Computed values

Hg$_4$GaVO$_8$ [#22], +5.4% shear, axes [001] and [010] by PBE+D3(BJ) => strain energy per atom 0.787 meV atom⁻¹, shear component of the stress tensor 0.307 GPa
Sc$_4$InN$_5$ [#166], biaxially strained by +2.4% in the (0001) plane by PET-MAD-S 1.6+D3(BJ) (machine-learned potential) => strain energy per atom 18.56 meV atom⁻¹, average in-plane stress (tensile positive) 10.41 GPa
YGaSb2 [C2221] by PBEsol (remark: doubtful) => DOS within ~0.2 eV of E$_F$ 0.211 states/eV per atom
Au$_2$Ag$_3$Pd$_3$ [#99] by PET-MAD-S 1.6 (machine-learned potential) => G$_{VRH}$ 36.26 GPa, E$_{VRH}$ 98.93 GPa, C$_{11}$ 150.0 GPa, C$_{12}$ 100.3 GPa, C$_{13}$ 109.5 GPa, C$_{33}$ 155.5 GPa